DFT results

Formula & System & Functional & Remark & Result \\
\hline
Mo(110) (clean surface) & reaction CH3O3S* → CH3O2S* + O* at a full inhibitor layer of methanesulfonic acid (bound by MeSO3H → CH3SO3* + ½ H2; 5.9 per nm²), 1.54 nm² cell & transition-state theory on optB88-vdW//r²SCAN+rVV10 & r2SCAN+rVV10 missed its lab check on layers' densities and losses; faster ways of decomposing weren't searched; the product can fall back, so it assumes a further step that takes 1 s; the products may lie far above their lowest places; with estimated vibrations & log10 of the net turnover frequency in s⁻¹ at 150 °C, neglecting competing reactions -0.8; log10 of the net turnover frequency in s⁻¹ at 250 °C, neglecting competing reactions -0.7; log10 of the net turnover frequency in s⁻¹ at 350 °C, neglecting competing reactions -0.5; log10 of the net turnover frequency in s⁻¹ at 450 °C, neglecting competing reactions -0.5 \\
Ru(0001) (clean surface) & reaction Ru(EtCp)2 → C14H17Ru* + H* (by C-H scission; Ru(EtCp)2 = bis(ethylcyclopentadienyl)ruthenium) at a full inhibitor layer of butylsilane (bound by SiH3(nBu) → SiC4H10* + H2; 6.3 per nm²), 1.57 nm² cell, gas at 10 Pa & transition-state theory on rev-vdW-DF2//r²SCAN+rVV10 & not checked against measurements; a surface atom is drawn up, over an unknown barrier; from a constrained structure, not a true saddle; the final products' energy is unknown; the reference layer relaxed to a lower form; with estimated vibrations & log10 of the net turnover frequency in s⁻¹ at 150 °C, neglecting competing reactions -71.9; log10 of the net turnover frequency in s⁻¹ at 250 °C, neglecting competing reactions -58.5; log10 of the net turnover frequency in s⁻¹ at 350 °C, neglecting competing reactions -49.3 \\
a-HfO2 with a surface OH coverage of 6.7 per nm² & reaction Hf(NMe2)4 → HfC8H24N4(H)* (in which the surface's O-H bond parts, with what it took from the surface in brackets; Hf(NMe2)4 = tetrakis(dimethylamido)hafnium) at a full inhibitor layer of CF3C2H4SH (bound by CF3C2H4SH + OH* → C3H4SF3* + H2O; 3.3 per nm²), 1.19 nm² cell, gas at 10 Pa & transition-state theory on r²SCAN+rVV10 & not checked against measurements; from a constrained structure, not a true saddle; one patch of a glass that a learned potential made; the product can fall back, so it assumes a further step that takes 1 s; with estimated vibrations & log10 of the net turnover frequency in s⁻¹ at 150 °C, neglecting competing reactions -4.9; log10 of the net turnover frequency in s⁻¹ at 250 °C, neglecting competing reactions -7.9; log10 of the net turnover frequency in s⁻¹ at 350 °C, neglecting competing reactions -10.0 \\
(101) surface of α-cristobalite SiO2 at a coverage of 4.9 NH2 nm⁻² & reaction N-H* + HfCp(NMe2)3 → N-Hf(NMe2)3* + CpH (HfCp(NMe2)3 = (cyclopentadienyl)tris(dimethylamido)hafnium), 1.63 nm² cell, gas at 10 Pa & transition-state theory on r²SCAN+rVV10 & this method missed its lab check on sticking probabilities; a higher saddle may lie on the way; a lower path may exist; the slab has a lower form; the surface is metastable, as it has a lower form; with estimated vibrations & log10 of the net turnover frequency in s⁻¹ at 150 °C, neglecting competing reactions -13.5; log10 of the net turnover frequency in s⁻¹ at 250 °C, neglecting competing reactions -11.7; log10 of the net turnover frequency in s⁻¹ at 350 °C, neglecting competing reactions -10.5; log10 of the net turnover frequency in s⁻¹ at 450 °C, neglecting competing reactions -9.6 \\
W(110) (clean surface) & reaction C4H9S* + NH3 → BuSH + NH2* at a full inhibitor layer of butanethiol (bound by BuSH → C4H9S* + ½ H2; 6.1 per nm²), 1.48 nm² cell, gas at 10 Pa & transition-state theory on r²SCAN+rVV10 & this method missed its lab check on layers' densities and losses; includes a rearrangement of the surface; the loss may only thin the layer & log10 of the net turnover frequency in s⁻¹ at 150 °C, neglecting competing reactions -13.3; log10 of the net turnover frequency in s⁻¹ at 250 °C, neglecting competing reactions -10.1; log10 of the net turnover frequency in s⁻¹ at 350 °C, neglecting competing reactions -8.3; log10 of the net turnover frequency in s⁻¹ at 450 °C, neglecting competing reactions -7.0 \\
bare TiN(100) & reaction Mo(CO)6 → Mo(CO)5* + CO* at a full inhibitor layer of pivalic acid (bound by tBuCOOH → C5H9O2* + ½ H2; 3.9 per nm²), 1.78 nm² cell, gas at 10 Pa & transition-state theory on r²SCAN+rVV10 & not checked against measurements; from a constrained structure, not a true saddle; its electronic state is in doubt; the final products' energy is unknown; the reference layer relaxed to a lower form; with estimated vibrations & log10 of the net turnover frequency in s⁻¹ at 150 °C, neglecting competing reactions -66.5; log10 of the net turnover frequency in s⁻¹ at 250 °C, neglecting competing reactions -54.2; log10 of the net turnover frequency in s⁻¹ at 350 °C, neglecting competing reactions -45.8 \\
half-monolayer Cl adsorbed in the fourfold hollows of Cu(100) (c(2×2) overlayer) & reaction RuO4 → RuO3(Cl)* + O* (insertion of its Ru=O into the surface's bond to Cl, with what it took from the surface in brackets, in which further bonds part too), 1.01 nm² cell, gas at 10 Pa & transition-state theory on r²SCAN+rVV10 & this method missed its lab check on sticking probabilities; a higher saddle may lie on the way; other bonds change too; the product can fall back, so it assumes a further step that takes 1 s; the saddle may be that of another motion & log10 of the net turnover frequency in s⁻¹ at 150 °C, neglecting competing reactions -6.2; log10 of the net turnover frequency in s⁻¹ at 250 °C, neglecting competing reactions -5.2; log10 of the net turnover frequency in s⁻¹ at 350 °C, neglecting competing reactions -5.6; log10 of the net turnover frequency in s⁻¹ at 450 °C, neglecting competing reactions -6.5 \\
Si(100)-(2×1), with one H on each dimer atom, carrying the product of Mo(MeCp)(CO)2(NO) → Mo(MeCp)(CO)(NO)* + CO & reaction MoH(MeCp)(CO)(NO)* + H2 → MoH2(CO)(NO)* + MeCpH, 1.18 nm² cell, gas at 10 Pa & transition-state theory on r²SCAN+rVV10 & not checked against measurements; a lower path may exist; other bonds change too; the product can fall back, so it assumes a further step that takes 1 s & log10 of the net turnover frequency in s⁻¹ at 150 °C, neglecting competing reactions -27.7; log10 of the net turnover frequency in s⁻¹ at 250 °C, neglecting competing reactions -23.0; log10 of the net turnover frequency in s⁻¹ at 350 °C, neglecting competing reactions -18.2; log10 of the net turnover frequency in s⁻¹ at 450 °C, neglecting competing reactions -14.7 \\
amorphous MoO3 with 4.1 OH per nm² (a model of molybdenum's native oxide) & reaction C2H5O* + H2O → EtOH + OH* at a full inhibitor layer of ethanol (bound by EtOH + OH* → C2H5O* + H2O; 3.4 per nm²), 1.46 nm² cell, gas at 10 Pa & transition-state theory on r²SCAN+rVV10 & this method missed its lab check on layers' densities and losses; one patch of a glass that a learned potential made; the loss may only thin the layer & log10 of the net turnover frequency in s⁻¹ at 150 °C, neglecting competing reactions -2.5; log10 of the net turnover frequency in s⁻¹ at 250 °C, neglecting competing reactions -2.0; log10 of the net turnover frequency in s⁻¹ at 350 °C, neglecting competing reactions -1.6; log10 of the net turnover frequency in s⁻¹ at 450 °C, neglecting competing reactions -1.3 \\
amorphous Si3N4 with 4.3 NH2 and 4.3 NH per nm², carrying the product of N-H* + Ru(EtCp)(NC4H4) → N-Ru(EtCp)* + pyrrole & reaction Ru(EtCp)* + H2 → RuH(EtCp)* + H* (with that H on an atom that held the fragment), 1.16 nm² cell, gas at 10 Pa & transition-state theory on r²SCAN+rVV10 & not checked against measurements; a higher saddle may lie on the way; a lower path may exist; its edge-sharing tetrahedra may be unusually reactive; one patch of a glass that a learned potential made; the precursor's own reaction is doubtful; the product can fall back, so it assumes a further step that takes 1 s; the slab has a lower form & log10 of the net turnover frequency in s⁻¹ at 150 °C, neglecting competing reactions -9.5; log10 of the net turnover frequency in s⁻¹ at 250 °C, neglecting competing reactions -9.8; log10 of the net turnover frequency in s⁻¹ at 350 °C, neglecting competing reactions -9.9; log10 of the net turnover frequency in s⁻¹ at 450 °C, neglecting competing reactions -10.1 \\
hydroxylated wz-ZnO(0001) slab with a bridging OH surface density of 5.6 nm⁻² & reaction Ru(EtCp)2 → Ru(EtCp)* + EtCp* (Ru(EtCp)2 = bis(ethylcyclopentadienyl)ruthenium) at a full inhibitor layer of aniline (bound by aniline + OH* → C6H6N* + H2O; 4.9 per nm²), less one molecule per cell,, 1.44 nm² cell, gas at 10 Pa & transition-state theory on r²SCAN+rVV10 & not checked against measurements; a structure isn't fully relaxed; a surface atom is drawn up, over an unknown barrier; from a constrained structure, not a true saddle; the final products' energy is unknown; the polar slab has an unscreened field; with estimated vibrations & log10 of the net turnover frequency in s⁻¹ at 150 °C, neglecting competing reactions -97.9; log10 of the net turnover frequency in s⁻¹ at 250 °C, neglecting competing reactions -79.3; log10 of the net turnover frequency in s⁻¹ at 350 °C, neglecting competing reactions -66.7 \\
Si0.5Ge0.5(100)-(2×1), with one H on each dimer atom & reaction Ge-H* + MoCl5 → Ge-Cl* + MoHCl4, 1.22 nm² cell, gas at 10 Pa & transition-state theory on r²SCAN+rVV10 & this method missed its lab check on sticking probabilities; one random arrangement of the alloy; with estimated vibrations & log10 of the net turnover frequency in s⁻¹ at 150 °C, neglecting competing reactions 1.0; log10 of the net turnover frequency in s⁻¹ at 250 °C, neglecting competing reactions 0.7; log10 of the net turnover frequency in s⁻¹ at 350 °C, neglecting competing reactions 0.5; log10 of the net turnover frequency in s⁻¹ at 450 °C, neglecting competing reactions 0.4 \\
a-Al2O3 with a surface OH coverage of 7.2 per nm² & reaction [C6H5FN]* + MoCl5 → Cl* + [C6H5FN]MoCl4 at a full inhibitor layer of FC6H4NH2 (bound by FC6H4NH2 + OH* → C6H5NF* + H2O; 3.6 per nm²), 1.11 nm² cell, gas at 10 Pa & transition-state theory on rev-vdW-DF2//r²SCAN+rVV10 & not checked against measurements; from a constrained structure, not a true saddle; in the adsorbed product the ligand only bridges to the surface; one patch of a glass that a learned potential made; the adsorbed precursor is ionized, so this holds only at about one per cell; the constraint may raise the top; the slab has a lower form; with estimated vibrations & log10 of the net turnover frequency in s⁻¹ at 250 °C, neglecting competing reactions -11.1; log10 of the net turnover frequency in s⁻¹ at 400 °C, neglecting competing reactions -9.1; log10 of the net turnover frequency in s⁻¹ at 550 °C, neglecting competing reactions -7.9 \\